Computed values

Calculations on the gas-phase dissociative ionization e⁻ + TiCl2(OMe)2 → TiCl(OMe)2⁺ + Cl + 2 e⁻ with PBE0-D3(BJ)//ωB97X-D3(BJ) (remark: not checked against measurements) yield a thermodynamic energy threshold E$_{thr}$ at 0 K of 11.46 eV.
With B2GP-PLYP-D3(BJ)//ωB97X-D3(BJ), we obtain for the gas-phase dissociative ionization e⁻ + HNMe2 → CH2NHMe + H⁺ + 2 e⁻ (parent molecule: dimethylamine) (remark: this method's mean absolute error is over its lab check's limit) a thermodynamic energy threshold E$_{thr}$ at 0 K of 17.38 eV.
Calculations on the gas-phase dissociative ionization e⁻ + Ir(PMe3) → Ir + PMe3⁺ + 2 e⁻ with r2SCAN-D4//ωB97X-D3(BJ) (remark: not checked against measurements; includes a large, rough spin-orbit shift) yield a thermodynamic energy threshold E$_{thr}$ at 0 K of 10.46 eV.
With PBE0-D3(BJ)//ωB97X-D3(BJ), we obtain for the gas-phase ion-pair formation e⁻ + Si(SiMe3)Cl3 → Si(SiMe3)Cl2⁺ + Cl⁻ + e⁻ (remark: not checked against measurements) a thermodynamic energy threshold E$_{thr}$ at 0 K of 7.79 eV.
Calculations on the Cl⁻ + GeCl(OH$_2$)⁺ ion-pair channel of gas-phase GeCl$_2$(OH$_2$) under electron impact with CCSD(T)//ωB97X-D3(BJ) (remark: not checked against measurements) yield a thermodynamic energy threshold E$_{thr}$ at 0 K of 7.06 eV.
Calculations on electron-impact ion-pair formation from gas-phase B(SiH$_3$)$_3$ yielding B(SiH$_3$)$_2$⁺ and SiH$_3$⁻ with CCSD(T)//ωB97X-D3(BJ) (remark: not checked against measurements) yield a thermodynamic energy threshold E$_{thr}$ at 0 K of 9.31 eV.
With B2GP-PLYP-D3(BJ)//ωB97X-D3(BJ), we obtain for the process e⁻ + AlCl₂(NH₃) → AlCl₂⁻ + NH₃ (DEA, gas phase) (remark: not checked against measurements) a thermodynamic energy threshold E$_{thr}$ at 0 K of -1.10 eV.
Calculations on the gas-phase dissociative electron attachment e⁻ + RhOBr → RhBr⁻ + O with r2SCAN-D4//ωB97X-D3(BJ) (remark: not checked against measurements) yield a thermodynamic energy threshold E$_{thr}$ at 0 K of 2.61 eV.
With PBE0-D3(BJ)//ωB97X-D3(BJ), we obtain for the gas-phase DEA channel CrO$_2$(NH$_2$)$_2$ + e⁻ → CrO$_2$(NH$_2$) + NH$_2$⁻ (remark: not checked against measurements; the double hybrid and the other functionals disagree; a structure keeps a stray imaginary mode) a thermodynamic energy threshold E$_{thr}$ at 0 K of 2.03 eV.
With ωB97M-V//ωB97X-D3(BJ), we obtain for the gas-phase electron-impact dissociative ionization SbI + e⁻ → I⁺ + Sb + 2e⁻ (remark: not checked against measurements) a thermodynamic energy threshold E$_{thr}$ at 0 K of 12.33 eV.
With PBE0-D3(BJ)//ωB97X-D3(BJ), we obtain for gas-phase Sn(NH$_2$)⁺ production via e⁻ + Sn(NH$_2$)$_2$ → Sn(NH$_2$)⁺ + NH$_2$ + 2e⁻ (remark: not checked against measurements) a thermodynamic energy threshold E$_{thr}$ at 0 K of 9.75 eV.
Calculations on the appearance of F⁺ from gaseous AlFBr under electron impact (co-products: AlBr + 2 e⁻) with ωB97M-V//ωB97X-D3(BJ) (remark: not checked against measurements) yield a thermodynamic energy threshold E$_{thr}$ at 0 K of 21.89 eV.
Calculations on the gas-phase ion-pair formation e⁻ + Ta(tBu)Cl4 → Ta(tBu)Cl3⁺ (rearranged) + Cl⁻ + e⁻ with PBE0-D3(BJ)//ωB97X-D3(BJ) (remark: not checked against measurements) yield a thermodynamic energy threshold E$_{thr}$ at 0 K of 6.57 eV.
With r2SCAN-D4//ωB97X-D3(BJ), we obtain for the gas-phase dissociative electron attachment e⁻ + Ru(allyl)Br(CO)3 → Ru(allyl)(CO)3⁻ + Br (remark: not checked against measurements) a thermodynamic energy threshold E$_{thr}$ at 0 K of 0.82 eV.
Calculations on the gas-phase ion-pair formation e⁻ + TaCl3(NMe2) → TaCl2(NMe2)⁺ + Cl⁻ + e⁻ with PBE0-D3(BJ)//ωB97X-D3(BJ) (remark: not checked against measurements) yield a thermodynamic energy threshold E$_{thr}$ at 0 K of 7.54 eV.
Calculations on the V⁻ + Br channel of DEA to gaseous VBr with B2GP-PLYP-D3(BJ)//ωB97X-D3(BJ) (remark: not checked against measurements; includes a large, rough spin-orbit shift) yield a thermodynamic energy threshold E$_{thr}$ at 0 K of 3.26 eV.